DFT results

D022 tantalum trialuminide / MS-PBEl / energy of formation: -0.31 eV per atom [experiment: formation enthalpy = -0.283 eV/atom (298 K)]
ordered Sn₀.₅Ge₀.₅O₂ in Cmmm, no. 65 / r2SCAN / mean electron mass: 0.22 electron masses
ZrNi2SiGe in P4/mmm, 2 + 2 superlattice / PBEsol / energy of formation: -0.77 eV per atom
RhAl4 in I4/m / MACE-MPA-0 (machine-learned potential) / volume: 14.9 Å³ per atom